Simulation summary

## magnesium hafnium nitride MgHfN2 (R-3m, rhombohedral)
HSE03 results
calculated band gap: 2.00 eV

## SrScCuSeTe2 (Cmcm, orthorhombic)
optB86b-vdW results
calculated band gap: 0.37 eV